Simulation summary

HSE06 hybrid DFT run on orthorhombic ordered Ba₀.₅Sr₅.₅TiO₈ in Pmmm, no. 47 finished: calculated widest band gap in the vicinity of the Fermi level = 4.283 eV, calculated HOMO-LUMO gap = 4.283 eV
PET-OMAD-S (machine-learned potential) run on Ti3V2C5 in C2/m, (010) surface, 8.4 Å film finished: E_surf = 1.74 J/m2
r2SCAN meta-GGA run on trigonal Ag7 Al1 Au3 in P3, no. 143, neutral vacant Au site, supercell of 33 atoms finished: average outward displacement of the defect's nearest neighbors = -0.048 Å, displacement d_max of the most displaced host atom = 0.109 Å
r2SCAN meta-GGA run on rhombohedral Ag4 Pt1 in R3̄m, no. 166, substitutional Cd impurity at the Ag site (next to 12 Ag), 1-in-28 replacement finished: a = 2.851 Å, c = 35.63 Å, doped-site bond distance d_avg, averaged over the 12 nearest neighbours = 2.894 Å, volumetric strain based on volume per atom = 0.397 %